DFT results

* Ta3Nb3C4N2 [C2]: PBEsol near-Fermi-level density of states (DOS, window half-width ≈ 0.4 eV) 0.426 states/eV per atom